Calculated properties

Task: estimate the r2SCAN+rVV10 result for the band of the rock of CH3 bonded to N (mixed with the antisymmetric deformation of CH3 bonded to N; the highest in wavenumber of 3 such; 2 modes per cell) at the reacting site after the step O-Mo(NMe2)3* → O-MoH(NMe2)2* + MeN=CH2 (earlier: Mo(NMe2)4 binds at O-H and loses NMe2 as HNMe2) on α-cristobalite SiO2(101) slab bearing 4.9 single silanols (≡Si-OH) per square nanometer of surface (1.6 nm² cell) (remark: not checked against measurements; the product may have lower forms).
Answer: integrated IR absorption intensity per cell, polarised along the surface normal 5.1 km/mol

Q: What does r²SCAN give for a Ga atom (bonded to 5 O; 3.48 Å from the defect) at interstitial H (charge -1; as a hydroxyl; nearest metals In at 2.8 Å, In at 2.8 Å, In at 3.0 Å, In at 3.0 Å and In at 3.2 Å) in non-crystalline In-Ga oxide of metal composition In:Ga = 2:1 (remark: not checked against measurements; a learned potential made the glass; metals trap two of the electrons, and in HSE06 such forms are almost never as stable as charge +1; includes a lasting rearrangement of the glass; without the cell's charged background, about 0.2 eV higher per unit of positive charge; with the core hole its sign may differ)?
A: The initial-state chemical shift of the Ga 1s binding energy from its mean in the defect-free film is 0.10 eV and the change in the atom's initial-state Ga 1s binding energy on introducing the defect is -0.04 eV.

Q: What does optB88-vdW//rev-vdW-DF2 give for the reaction Rh(MeCp)* → Rh(cyclo[C(CH2)CHCHCHCH])* + H* on Rh(211) precovered with 5.6 O per nm² (1.07 nm² cell) (remark: this method puts whole depositions too far uphill; the search may have missed a lower arrangement of the layer)?
A: The reaction energy at infinite separation of the adsorbed species is -0.02 eV.

Task: estimate the r²SCAN result for the complex formed by F in an interstitial position and substitutional O on the C site in 4H-SiC (4H polytype, charge 0, Cs symmetry, local vibrational mode: the only one, an asymmetric Si-O-Si stretch) (remark: may depend on the cell's size and k-points).
Answer: fraction of the mode's kinetic energy localized on the defect's O atom 0.74, greater of the fractional contributions to the mode kinetic energy from the 2 Si neighbours 1.63 Å away from the O of the defect 0.09, mode KE fraction on one Si at 1.63 Å from defect O (lower of 2 values) 0.09 and vibration angle of the defect's O atom with respect to the c-axis 90 degrees

Task: estimate the HSE result for the complex formed by substitutional Nb on the Hf site and substitutional La on the Hf site in monoclinic HfO2 (in its lowest form at each charge) (remark: the supercell may bias an open shell's anisotropy; its two charges lie on unlike sites or axes; it may have changed its form; not checked against measurements).
Answer: (0/-1) charge transition level above the VBM at -2% biaxial strain in the (001) plane 4.218 eV

Q: What does TASK on r2SCAN geometries give for the F-43m GaSb host with carbon incorporated at 1.56% of the antimony lattice positions (2.7×10²⁰ cm⁻³) (periodic array of neutral dopants, at the undoped r2SCAN+rVV10 lattice, no spin-orbit coupling) (remark: not checked against measurements)?
A: The Fermi-surface band velocity as a fraction of the undoped band's, corrected for folding by the dopant superlattice is 0.98, the Fermi-surface spectral weight of the unfolded band is 97 %, the site-projected band weight on C (Fermi surface) is 0.5 % and the site-projected band weight at the Fermi surface (replaced atom, before doping) is 1.2 %.

Task: estimate the r2SCAN on HSE06 geometries result for Os on Zn's site in wurtzite ZnO (space group P63mc) (charge +3, spin 1/2, about Cs symmetry, nucleus: Zn with 4 O at 1.95 to 2.08 Å, 3.43 Å from the atom with the most spin) (remark: the isotropic part lacks core polarization).
Answer: ⁶⁷Zn Fermi contact parameter a 9.12 MHz and ⁶⁷Zn anisotropic hyperfine constant b (A∥ = a + 2b) 0.97 MHz

Task: estimate the binary-encounter-Bethe (BEB) theory on G0W0 levels//ωB97X-D3(BJ) result for gaseous GaMe3(CO) (name: carbonyltrimethylgallium) (remark: not checked against measurements).
Answer: total EI cross section (10 eV) 0.113 Å², total EI cross section (12 eV) 0.664 Å², total EI cross section (15 eV) 2.17 Å², total EI cross section (20 eV) 5.67 Å², total EI cross section (30 eV) 10.8 Å² and total EI cross section (50 eV) 15.1 Å²

Q: What does RPBE//r2SCAN+rVV10 give for the reaction As (second layer) + Si (top layer) → As (top layer) + Si (second layer) (direct exchange between the top two layers; the two bonded atoms swap places directly, with no adatom or vacancy to help) on bare Si(001)-(2×1) surface, biaxial strain −3.0% (2.22 nm² cell) (remark: not checked against measurements; a bare dimer is flat rather than buckled in some state)?
A: The highest minimum-to-saddle barrier is 0.87 eV and the Ea,rev (largest minimum-to-saddle rise) is 1.82 eV.

Q: What does r2SCAN+rVV10//rev-vdW-DF2 give for adsorbed Cu(cyclo-CCHCHCHCH) on the (111) facet of copper (remark: the same calculation in rev-vdW-DF2 missed its lab check; an adsorbate's ring lies on the surface, and has nearly left its metal)?
A: The ΔEf (vs. Cu(s), CH4(g), H2(g)) is 7.27 eV.

Q: What does transition-state theory on r2SCAN+rVV10 with PBEsol's prefactor give for a single Bi adatom at a B step (with a triangular microfacet) of Ru(0001) (remark: this method missed its lab check on barriers; the program warned about an electronic state; the slab's magnetism may be an artefact; the prefactor is assumed, and may be tenfold off)?
A: The kex,down per path (T = 25 °C) is 6.9e-05 s⁻¹, the kex,down per path (T = 100 °C) is 0.13 s⁻¹, the kex,down per path (T = 250 °C) is 660 s⁻¹ and the kex,down per path (T = 400 °C) is 76000 s⁻¹.

Task: estimate the GGA-PBEsol result for Al substituting for Cu at the coincidence interface of Al-terminated θ-CuAl2(001) with Ta-terminated WC-type TaN(0001) (one antisite atom per 1.08 nm², matched at 3:15 surface cells, rotated by 15°, TaN strained by 0.1% and -3.7%) (remark: not checked against measurements; an idealized interface, with no sites tried inside the TaN).
Answer: minimum segregation energy over all sites, relative to a substitutional site in bulk CuAl2 (negative if bound) -0.52 eV